DFT results

substrate-free film of 6 cation layers cut parallel to (10-10) from a wurtzite-type ZnO crystal (P63mc), 2×1 cell, bare, doped with 1 In for Zn and 1 N for O per 34 Å² cell, dopants in the outermost cation layer | r2SCAN+rVV10 (remark: not checked against measurements) | ECN_av(In) 3.9 | average nearest-neighbor bond length of In 2.067 angstrom | mean Bader charge q_B of indium 1.74 e | mean number of cations bound to N 4 | average nearest-neighbor bond length of N 1.950 angstrom | mean Bader charge q_B of nitrogen -1.50 e